Calculated properties

Q: What does PET-OMat-S+D3(BJ) (machine-learned potential) give for MnCu2SiSe4 (space group I-42m) (remark: without LO-TO splitting)?
A: The top optical phonon is 399 cm⁻¹.

Q: What does PET-MAD-S 1.6 (machine-learned potential) give for Li2HgSiSe2Te2 (space group Fmm2) (remark: without LO-TO splitting)?
A: The top optical phonon is 399 cm⁻¹.

Task: estimate the PET-MAD-S 1.6+D3(BJ) (machine-learned potential) result for Te2Se (space group R3m) (under 1.5 GPa) (remark: without LO-TO splitting).
Answer: top optical phonon 224 cm⁻¹

Q: What does r²SCAN give for Nb5Ti (space group Cmmm) (under 7.5 GPa) (remark: without LO-TO splitting)?
A: The top optical phonon is 234 cm⁻¹.

Q: What does r²SCAN give for Zn2Ba2AsSbF2 (space group P4mm) (-1.5% axial strain along [100] at fixed cross-section) (remark: doubtful: differences from other cells or methods may come from unequal k-meshes, smearings or other settings; without LO-TO splitting)?
A: The top optical phonon is 265 cm⁻¹.

Task: estimate the r²SCAN result for CdHgZn4Te6 (space group P3m1) (remark: without LO-TO splitting).
Answer: top optical phonon 193 cm⁻¹

Q: What does r²SCAN give for Ga5B3Sb8 (space group R3m) (remark: without LO-TO splitting)?
A: The top optical phonon is 551 cm⁻¹.

Task: estimate the MACE-MPA-0 (machine-learned potential) result for NiAs-type IrSb (+2.4% strain applied along the [1-100] axis) (remark: without LO-TO splitting).
Answer: top optical phonon 168 cm⁻¹